Simulation summary

Ge3Si2C [P3m1, no. 156], Al dopant on a Si site (Al_Si) (site 1 of 2), sublattice concentration 1/18 by LDA (remark: doubtful: it includes the strain energy of another functional's geometry) → energy of substitution 0.5 eV
GaAl3PAs3 [Amm2, no. 38], In dopant on an Al site (In_Al) (next to 4 As), sublattice concentration 1/18 by HSE06 (remark: doubtful: it includes the strain energy of another functional's geometry) → energy of substitution 0.8 eV
pentaniobium trisilicide [Fmmm, no. 69], Sb dopant on a Si site (Sb_Si) (site 3 of 3), sublattice concentration 1/12 by vdW-DF2 → energy of substitution 2.7 eV
LaCu4Ga [F-43m], Ni substituting for Cu, 1 in 16 by AM05 (remark: doubtful: it includes the strain energy of another functional's geometry) → energy of substitution 0.0 eV
CoPt3Ni2Al6 [C2/m], Ge substituting for Al (next to 2 Co, 2 Ni and 4 Pt), 1 in 12 by PET-OMat-S (machine-learned potential) (remark: not the ground state) → energy of substitution 1.7 eV
NaAg3HfS4 [P-43m, no. 215], Ca dopant on a Na site (Ca_Na), sublattice concentration 1/4 by r2SCAN+rVV10 → energy of substitution -0.2 eV
2H-tantalum disulfide, Ge dopant on a S site (Ge_S), sublattice concentration 1/16 by r2SCAN+rVV10 → energy of substitution 3.1 eV
Ba4BiSe2 [I41/amd, no. 141], S dopant on a Se site (S_Se), sublattice concentration 1/8 by PET-OMAD-S (machine-learned potential) → energy of substitution -0.1 eV
Ir2Si [Pnma, no. 62], As dopant on a Si site (As_Si), sublattice concentration 1/8 by r²SCAN → energy of substitution 2.0 eV
Cr4NiGaS8 [I-4m2, no. 119], Se dopant on a S site (Se_S) (next to 3 Cr and 1 Ni), sublattice concentration 1/16 by r²SCAN (remark: doubtful: it includes the strain energy of another functional's geometry) → energy of substitution 0.2 eV
1T-hafnium ditelluride [P-3m1, no. 164], Al dopant on a Hf site (Al_Hf), sublattice concentration 1/9 by OFR2 (remark: doubtful: it includes the strain energy of another functional's geometry) → energy of substitution 2.0 eV
InAl3PAs3 [Pmm2], Mg substituting for Al (site 3 of 3), 1 in 12 by r²SCAN → energy of substitution 0.9 eV
Zr2VAl3 [R-3m, no. 166], Ge dopant on an Al site (Ge_Al), sublattice concentration 1/12 by HSE06 → energy of substitution -0.3 eV
Fr2ScTlBr6 [Fm-3m, no. 225], Cl dopant on a Br site (Cl_Br), sublattice concentration 1/24 by MS0 (remark: doubtful: it includes the strain energy of another functional's geometry) → energy of substitution -0.4 eV
FeCo2NiB4 [Pm, no. 6], Ru dopant on a Fe site (Ru_Fe), sublattice concentration 1/4 by r²SCAN → energy of substitution 0.0 eV
TiPt7 [C2/m, no. 12], Nb dopant on a Ti site (Nb_Ti), sublattice concentration 1/4 by SOGGA11 (remark: doubtful: it includes the strain energy of another functional's geometry) → energy of substitution 0.8 eV
CaYSn2 [P4/mmm, no. 123], Ge dopant on a Sn site (Ge_Sn), sublattice concentration 1/16 by PBEsol → energy of substitution 0.3 eV
BaSi4O9 [P-6c2, no. 188], Sb dopant on a Si site (Sb_Si) (6-fold site), sublattice concentration 1/8 by HSE06 (remark: doubtful: it includes the strain energy of another functional's geometry) → energy of substitution 5.8 eV
rhombohedral K4ZnAsP [R3m], Rb-for-K substitution (next to 3 As, 6 K and 1 P), 1 in 16 by PBEsol → energy of substitution 0.1 eV
Sr2SnSe4 [Ama2], Cl substituting for Se (4-fold site), 1 in 16 by r²SCAN → energy of substitution -0.4 eV
δ-Al3Ni2 [P-3m1, no. 164], Co dopant on a Ni site (Co_Ni), sublattice concentration 1/18 by LDA (remark: doubtful: it includes the strain energy of another functional's geometry) → energy of substitution 0.2 eV
Y2ScZn [P4mm], Lu substituting for Y (next to 1 Sc, 8 Y and 4 Zn), 1 in 16 by r2SCAN+SOC (remark: doubtful: it includes the strain energy of another functional's geometry) → energy of substitution 0.0 eV
Y4CSeS2 [P2/m, no. 10], B dopant on a S site (B_S) (site 2 of 2), sublattice concentration 1/8 by PBEsol → energy of substitution 5.1 eV
Sr2AgGa [P21/m, no. 11], Na dopant on a Sr site (Na_Sr) (next to 4 Ag and 3 Ga), sublattice concentration 1/16 by PBEsol → energy of substitution 0.7 eV